amorphous HfO2 with 6.7 OH per nm², reaction [C8H17S]* + Hf(NMe2)4 → NMe2* + [C8H17S]Hf(NMe2)3 (Hf(NMe2)4 = tetrakis(dimethylamido)hafnium) at a full inhibitor layer of 1-octanethiol (bound by OctSH + OH* → C8H17S* + H2O; 4.2 per nm²), 1.19 nm² cell, gas at 10 Pa
functional: transition-state theory on r2SCAN+rVV10
remark: not checked against measurements; a higher saddle may lie on the way; from a constrained structure, not a true saddle; one patch of a glass that a learned potential made; the separated products may be too high; with estimated vibrations
log10 of the net turnover frequency in s⁻¹ at 150 °C, neglecting competing reactions: -33.7
log10 of the net turnover frequency in s⁻¹ at 250 °C, neglecting competing reactions: -28.7
log10 of the net turnover frequency in s⁻¹ at 350 °C, neglecting competing reactions: -25.4